* Sb₂S₂Se (space group #160): rev-vdW-DF2 formation enthalpy -0.33 eV/atom
* RbIBr2 (space group R-3m): HSE formation enthalpy -1.09 eV/atom
* Pt₃LuGe (space group #99): r2SCAN+rVV10 formation enthalpy -0.95 eV/atom
* ordered SrTe₀.₂₅Se₀.₇₅ (space group #123): GGA-PBEsol formation enthalpy -1.96 eV/atom
* FeK₂RbF₆ (space group #14): PBE+U formation enthalpy -2.95 eV/atom
* CuAu-ordered copper aluminum disulfide: GGA-PBEsol formation enthalpy -0.83 eV/atom
* Co₂Ge₃ (space group #15): mBEEF (remark: doubtful: it includes the strain energy of another functional's geometry) formation enthalpy -0.13 eV/atom
* ordered SrHg₁.₅Zn₀.₅Ga₂ (space group #115): AM05 (remark: doubtful: it includes the strain energy of another functional's geometry) formation enthalpy -0.36 eV/atom
* Ga₄Mn₃PdY₂ (space group #115): GGA-PBEsol formation enthalpy -0.31 eV/atom
* CoPtMo (space group #65): r²SCAN formation enthalpy 0.02 eV/atom
* In₂Ag₂Au (space group #107): optB88-vdW (remark: doubtful: it includes the strain energy of another functional's geometry) formation enthalpy 0.01 eV/atom
* Zn₂PbS₃ (space group #156): HSE formation enthalpy -0.68 eV/atom
* C₁₈H₁₆Cl₂N₄O₂Te₂ (space group #2): r2SCAN+rVV10 formation enthalpy -0.13 eV/atom
* ordered Mg₀.₅Zn₀.₃₇₅Cd₀.₁₂₅S (space group #5): r²SCAN formation enthalpy -1.28 eV/atom
* ordered GaTe₀.₂₅S₀.₇₅ (space group #12), P1-type order, 44% pairs of dissimilar atoms: r2SCAN+D3(BJ) (remark: doubtful: it includes the strain energy of another functional's geometry) formation enthalpy -0.70 eV/atom
* Hf3PAs (space group Cmcm): SevenNet-l3i5 (machine-learned potential) (remark: doubtful: it relaxed to a cell whose proportions differ from the given one's by over 8%) formation enthalpy -0.93 eV/atom